First-principles data

Crystal  Space group  Case  Theory  Result
MnMg3O4  Cmmm, orthorhombic  neutral oxygen vacancy (VO)  r2SCAN+U  total magnetic moment change ΔM upon vacancy formation 0.00 μB
Ti3SiO  Cmcm, orthorhombic  -  DFT-r2SCAN  crystallographic density D_x 4.81 g/cc; ΔE vs. competing phases -15 meV per atom; cohesive energy E_c 5.91 eV/atom; total DOS at the Fermi energy 0.38 per eV per atom